LDA predicts that the Ag-Sn compound Ag2Sn in No. 139 (remark: doubtful) has a mean Fermi velocity ⟨vF⟩ of 9.656 10⁵ m/s.

WC predicts that the Ca-Ni-Cu compound Ca2NiCu in No. 160 (remark: doubtful) has a mean Fermi velocity ⟨vF⟩ of 4.060 10⁵ m/s.

OFR2 predicts that the Hg-Bi compound HgBi2 in No. 164 (remark: doubtful) has a mean Fermi velocity ⟨vF⟩ of 6.466 10⁵ m/s.

HSE06 predicts that the Ru-Ni-Cu compound RuNiCu2 in No. 160 has a mean Fermi velocity ⟨vF⟩ of 5.463 10⁵ m/s.

LDA predicts that niobium hemicarbide (Nb2C) in No. 164 (remark: doubtful) has a mean Fermi velocity ⟨vF⟩ of 2.721 10⁵ m/s.

HISS predicts that the Ag-Sn-Bi compound AgSnBi in No. 107 (remark: doubtful) has a mean Fermi velocity ⟨vF⟩ of 10.73 10⁵ m/s.

HLE17 gives HfZrRuRh in F-43m (remark: doubtful) a mean Fermi velocity ⟨vF⟩ of 3.867 10⁵ m/s.

PBEsol predicts that CaLaYAg in P4mm (remark: doubtful) has a mean Fermi velocity ⟨vF⟩ of 2.516 10⁵ m/s.

r2SCAN+SOC gives Ca2MgAu in P4/mmm a mean Fermi velocity ⟨vF⟩ of 5.109 10⁵ m/s.

PBEsol predicts that the Sc-Ru-Bi compound ScRu2Bi in No. 225 (remark: doubtful) has a mean Fermi velocity ⟨vF⟩ of 2.576 10⁵ m/s.

PBEsol predicts that the Sr-Mg-Ag compound Sr2MgAg in No. 123 (remark: doubtful) has a mean Fermi velocity ⟨vF⟩ of 3.987 10⁵ m/s.